First-principles data

Au2SiS3 in Pnnm
functional: r²SCAN+rVV10
average Bader charge of Au: 0.17 e
average Bader charge of Si: 2.65 e
average Bader charge of S: -1.00 e

BaYb2I6 in P-31m
functional: r²SCAN+rVV10
average Bader charge of Ba: 1.53 e
average Bader charge of Yb: 1.49 e
average Bader charge of I: -0.75 e

SrCaCu2 in R3m
functional: r²SCAN+rVV10
average Bader charge of Sr: 1.07 e
average Bader charge of Ca: 0.84 e
average Bader charge of Cu: -0.95 e

CaNi4Si2 in P42/mnm
functional: r²SCAN
average Bader charge of Ca: 1.33 e
average Bader charge of Ni: -0.35 e
average Bader charge of Si: 0.04 e

Ca2IrPtAl4 in Amm2
functional: r²SCAN
average Bader charge of Ca: 1.39 e
average Bader charge of Ir: -4.28 e
average Bader charge of Pt: -3.82 e
average Bader charge of Al: 1.33 e

Zr4AuC2As in P-6m2
functional: r²SCAN
average Bader charge of Zr: 1.78 e
average Bader charge of Au: -1.38 e
average Bader charge of C: -2.16 e
average Bader charge of As: -1.42 e

SmH3 in P-3c1
functional: r²SCAN
average Bader charge of Sm: 1.88 e
average Bader charge of H: -0.63 e

NiAgSb4 in P21/c
functional: r²SCAN
average Bader charge of Ni: -0.26 e
average Bader charge of Ag: -0.24 e
average Bader charge of Sb: 0.12 e

Sr2LaAl2Sb4 in C2/m
functional: r²SCAN+rVV10
average Bader charge of Sr: 1.42 e
average Bader charge of La: 1.50 e
average Bader charge of Al: 1.39 e
average Bader charge of Sb: -1.78 e

Pu3MgAu4 in Pmmm
functional: r²SCAN
average Bader charge of Pu: 1.16 e
average Bader charge of Mg: 1.59 e
average Bader charge of Au: -1.26 e

Rb2PdBr3Cl in Amm2
functional: r²SCAN+rVV10
average Bader charge of Rb: 0.85 e
average Bader charge of Pd: 0.49 e
average Bader charge of Br: -0.52 e
average Bader charge of Cl: -0.62 e

Sr6AgZn in I4/mmm
functional: r²SCAN
average Bader charge of Sr: 0.59 e
average Bader charge of Ag: -1.80 e
average Bader charge of Zn: -1.75 e